Calculations on Sb substituting for S (next to 3 Nb) in NbWS4 (space group P-6m2) (25% Sb) with TPSS yield an electronic density of states near the Fermi level (within about 0.4 eV) of 0.225 states/eV per atom.
Calculations on the (100) surface of Hf2Mo2CN (space group Cmmm, orthorhombic) (thickness t = 10.4 Å) with PBE yield an electronic density of states near the Fermi level (within about 0.2 eV) of 0.787 states/eV per atom.
Calculations on the neutral tellurium vacancy (site 2 of 2) in ordered GaTe0.5Se0.5 (space group P3m1, trigonal) (32 atoms per supercell, pure elements as reference) with SCAN (remark: doubtful: it includes the strain energy of another functional's geometry) yield a formation energy of 2.4 eV.
Calculations on ordered W0.5Mo0.5GeSi (space group P4mm, tetragonal) with PET-OMAD-S (machine-learned potential) yield an elastic stiffness coefficient c44 of 146.8 GPa, a Voigt-Reuss-Hill Poisson ratio ν_VRH of 0.195, a polycrystalline longitudinal sound velocity of 6.415 km s⁻¹, a polycrystalline transverse sound velocity of 3.947 km s⁻¹ and a θD from elastic constants of 536.9 K.
Calculations on the (010) surface of ScCu3In2O6 (space group C2/m, monoclinic) (thickness t = 9.8 Å) with LDA yield a calculated smallest direct gap of 0.623 eV.
With r2SCAN, we obtain for the (10-10) surface of C14 Laves phase BaMg2 (thickness t = 5.7 Å) a work function Φ of 2.4 eV.
With PBEsol, we obtain for Sb2WO6 (space group P-1, triclinic) a unit-cell parameter a of 7.427 Å, a unit cell dimension b of 7.466 Å and a unit-cell parameter c of 10.27 Å.
With SevenNet-l3i5 (machine-learned potential), we obtain for Zr2S3O (space group Pmc21) an isotropic shear modulus μ (Hill approximation) of 50.87 GPa, an E_Hill of 133.1 GPa, a max. Γ phonon freq. (computed cell) of 489.6 cm^-1, a Voigt-Reuss-Hill Poisson ratio ν_VRH of 0.308, a polycrystalline longitudinal sound velocity of 6.021 km s⁻¹ and a polycrystalline transverse sound velocity of 3.169 km s⁻¹.
With LDA, we obtain for a 2D form of ZrSnS2Se2 (space group Pm, monoclinic) (3-layer) an electronic density of states near the Fermi level (within about 0.2 eV) of 0.203 states/eV per atom.
With r2SCAN, we obtain for the (100) surface of CaPd2As2 (space group I4/mmm, tetragonal) (thickness t = 8.6 Å) an electronic density of states near the Fermi level (within about 0.2 eV) of 0.400 states/eV per atom.
Calculations on the neutral arsenic vacancy (site 1 of 3) in NaH2As3O9 (space group P-1, triclinic) (30 atoms per supercell, pure elements as reference) with PBEsol yield a formation energy of 8.1 eV.
With PBE, we obtain for the (110) surface of YSc2In2N5 (space group I4mm, tetragonal) (thickness t = 4.7 Å) a mean nearest-neighbor separation of 2.217 Å, a film thickness measured between the outermost atomic centers of 2.445 Å and a min. internuclear distance of 2.098 Å.
Calculations on a substitutional gallium impurity at the germanium site (site 2 of 2) in PtPdGeSi (space group Pm, monoclinic) (Ga doping level: 12.5%) with r2SCAN+rVV10 yield an electronic density of states near the Fermi level (within about 0.4 eV) of 0.256 states/eV per atom.
With WC, we obtain for alpha-Ga2O3 a calculated widest gap in the density of states around EF of 2.200 eV and a calculated HOMO-LUMO energy gap ΔEHL of 2.200 eV. When Ga2O3 (R-3c) is measured, the band gap is 5.1 eV (α, corundum).
With r2SCAN, we obtain for neutral interstitial oxygen in C15 CaRh2 (cell size N_atoms = 24) an electronic density of states near the Fermi level (within about 0.4 eV) of 0.750 states/eV per atom.
With PBE+D3(BJ), we obtain for the (110) surface of LaSO (space group Cmce) (8.2 Å film) a calculated smallest direct gap of 2.052 eV.